Compound, Symmetry, System, experimental value, Theory, Result
ordered CrP0.5As0.5, P-6m2, -, -, PW91, mean density of states in a window of roughly ±0.2 eV centred on EF 0.649 states/eV per atom; ⟨vF⟩ 3.253 10⁵ m/s; spin polarisation in the vicinity of the Fermi level 24.31 %; highest spin magnetic moment among all atomic sites 2.172 Bohr magnetons
Ti3NiSi4, Pm, -, -, GGA-PBEsol, mean density of states in a window of roughly ±0.2 eV centred on EF 0.557 states/eV per atom
SnTiC2, R-3m, -, -, GGA-PBE, mean density of states in a window of roughly ±0.2 eV centred on EF 0.207 states/eV per atom; ⟨vF⟩ 5.030 10⁵ m/s
LaRu3Si2, P6/mmm, "+3% uniaxial strain along [0001], other dimensions held", -, GGA-PBE, mean density of states in a window of roughly ±0.2 eV centred on EF 0.953 states/eV per atom; E_strained − E_unstrained 11.94 meV per atom; tension-positive uniaxial stress 7.441 GPa
WRu2, P-3m1, on the lattice of WMo2, -, GGA-PBE, mean density of states in a window of roughly ±0.2 eV centred on EF 1.011 states/eV per atom; ⟨vF⟩ 3.443 10⁵ m/s
Hf2W3N5, R-3m, -, -, LAK, mean density of states in a window of roughly ±0.2 eV centred on EF 0.460 states/eV per atom
AgIn, P-6m2, on the lattice of AgAl, -, AM05, mean density of states in a window of roughly ±0.2 eV centred on EF 0.199 states/eV per atom; ⟨vF⟩ 12.38 10⁵ m/s
TiMoCoNi, F-43m, -, -, r²SCAN, mean density of states in a window of roughly ±0.2 eV centred on EF 1.301 states/eV per atom; ⟨vF⟩ 1.987 10⁵ m/s
SnAl2, Immm, -, -, r2SCAN+D3(BJ), mean density of states in a window of roughly ±0.2 eV centred on EF 0.421 states/eV per atom; ⟨vF⟩ 14.83 10⁵ m/s
TaWS2Te2, P-6m2, -, -, PBE+D3(BJ), mean density of states in a window of roughly ±0.2 eV centred on EF 0.611 states/eV per atom
WZrSiGe, Pmm2, -, -, r²SCAN, mean density of states in a window of roughly ±0.2 eV centred on EF 0.475 states/eV per atom
LiB, P63/mmc, -, -, GGA-PBEsol, mean density of states in a window of roughly ±0.2 eV centred on EF 0.139 states/eV per atom
YHfN2, P4/mmm, -, -, GGA-PBE, mean density of states in a window of roughly ±0.2 eV centred on EF 0.206 states/eV per atom; ⟨vF⟩ 9.375 10⁵ m/s
layered LiTiO2, -, on the lattice of LiMoO2, -, RPBE+SOC, mean density of states in a window of roughly ±0.2 eV centred on EF 0.309 states/eV per atom; ⟨vF⟩ 4.724 10⁵ m/s
ZrSi, Cmmm, -, -, r²SCAN, mean density of states in a window of roughly ±0.2 eV centred on EF 0.406 states/eV per atom
orthorhombic NiGe, Pnma, +0.8% uniaxial strain along [100], -, PW91, mean density of states in a window of roughly ±0.2 eV centred on EF 0.269 states/eV per atom
MnFe2, Cmmm, +1% biaxial strain in the (001) plane, -, GGA-PBE, mean density of states in a window of roughly ±0.2 eV centred on EF 1.135 states/eV per atom; spin polarisation in the vicinity of the Fermi level 50.13 %; highest spin magnetic moment among all atomic sites 2.288 Bohr magnetons; E_strained − E_unstrained 2.731 meV per atom; direction-averaged in-plane stress σip (positive for tension) 3.851 GPa
SrIn2Ag, P4/mmm, +1.5% uniaxial strain along [100], -, GGA-PBEsol, mean density of states in a window of roughly ±0.2 eV centred on EF 0.373 states/eV per atom; ⟨vF⟩ 6.728 10⁵ m/s; tension-positive uniaxial stress 0.793 GPa
CaZrPt4, F-43m, -, -, rSCAN, mean density of states in a window of roughly ±0.2 eV centred on EF 0.478 states/eV per atom
PtCuGe2, Pnnm, -, -, r²SCAN, mean density of states in a window of roughly ±0.2 eV centred on EF 0.317 states/eV per atom
MoOs2Al, Fm-3m, -, -, r2SCAN+rVV10, mean density of states in a window of roughly ±0.2 eV centred on EF 0.582 states/eV per atom; ⟨vF⟩ 3.777 10⁵ m/s; modulus of rigidity (Hill average) 131.5 GPa; E_Hill 344.7 GPa; stiffness matrix element C11 440.3 GPa; stiffness matrix element C12 234.9 GPa
TiSi, Cmmm, -3% biaxial strain in the (001) plane, -, DFT-LDA, mean density of states in a window of roughly ±0.2 eV centred on EF 0.506 states/eV per atom
Ir3In, Pm-3m, -, -, MS2, mean density of states in a window of roughly ±0.2 eV centred on EF 1.021 states/eV per atom
CuSn3O4, P4mm, at 1 GPa, -, rev-vdW-DF2, mean density of states in a window of roughly ±0.2 eV centred on EF 0.212 states/eV per atom
Co2AgCu2, R-3m, +2.4% biaxial strain in the (0001) plane, -, r²SCAN, mean density of states in a window of roughly ±0.2 eV centred on EF 0.548 states/eV per atom; spin polarisation in the vicinity of the Fermi level -51.59 %; highest spin magnetic moment among all atomic sites 1.918 Bohr magnetons; E_strained − E_unstrained 13.71 meV per atom; direction-averaged in-plane stress σip (positive for tension) 6.886 GPa
Sn2SSeTe2, P3m1, on the lattice of Pt2SSeTe2, -, revPBE, mean density of states in a window of roughly ±0.2 eV centred on EF 0.415 states/eV per atom
Pd3AuSn2, P-3m1, -1% uniaxial strain along [1-100], -, GGA-PBE, mean density of states in a window of roughly ±0.2 eV centred on EF 0.342 states/eV per atom
RhCuAl2, P4mm, -2% biaxial strain in the (001) plane, -, BLYP, mean density of states in a window of roughly ±0.2 eV centred on EF 0.435 states/eV per atom; ⟨vF⟩ 4.907 10⁵ m/s; E_strained − E_unstrained 6.858 meV per atom; direction-averaged in-plane stress σip (positive for tension) -3.665 GPa
MoMn5Ir2, Amm2, "+1.6% biaxial strain in the (010) plane, other dimensions held", -, BLYP, mean density of states in a window of roughly ±0.2 eV centred on EF 1.177 states/eV per atom
ordered W0.25Mo0.75N, P-3m1, -, -, RPBE, mean density of states in a window of roughly ±0.2 eV centred on EF 0.430 states/eV per atom
2H-Au, -, -, "Au (Fm-3m): shear modulus 28.5 GPa (polycrystal, hard drawn), Poisson's ratio 0.44 (annealed); Au (fcc, Fm-3m): Young's modulus 80 GPa (298 K)", GGA-PBE, mean density of states in a window of roughly ±0.2 eV centred on EF 0.305 states/eV per atom; ⟨vF⟩ 12.97 10⁵ m/s; modulus of rigidity (Hill average) 24.03 GPa; E_Hill 68.13 GPa; E − E_fcc 2.80 meV per atom; Hill-averaged Poisson ratio 0.417
C15 ZrV2, Fd-3m, -0.5% biaxial strain in the (110) plane, -, SCAN, mean density of states in a window of roughly ±0.2 eV centred on EF 1.905 states/eV per atom; E_strained − E_unstrained 0.037 meV per atom; direction-averaged in-plane stress σip (positive for tension) -0.252 GPa